First-principles data

- Sr [No. 225]: PBE magnetic moment per atom 0.00 μ_B/atom
- rock-salt SrSe [Fm-3m], on the r2SCAN+rVV10 structure: evGW0 calculated energy band gap 4.21 eV; vs lab value: optical gap = 3.73 eV (NaCl type, 300 K, absorption edge)